[r²SCAN] CoAuO2 (R-3m): volume = 10.9 Å³ per atom
[r²SCAN energies of spin-polarised determinants] 3C-SiC:NV⁻ with one back C at an applied strain of (−1.7, −0.3, 0)%: zero-spin state above the triplet = 0.13 eV
[r²SCAN+rVV10] K2 Li4 O3 (I4/mmm): net moment = 0.00 μB per atom
[r²SCAN] CsMgF3 (Pm-3m): density = 4.82 g/cm³, energy above competing phases = 48 meV/atom, cohesive energy = 4.46 eV/atom